cyclo[C(CH(CH2)(CH3))CHCC(CH3)(O)CHCH]_ad → cyclo[C(CH(CH2)2)CHCC(CH3)(O)CHCH]_ad + H_ad on the (10-15) surface of Ru was studied in RPBE//rev-vdW-DF2, where its activation barrier from the adsorbed reactant equals 1.17 eV.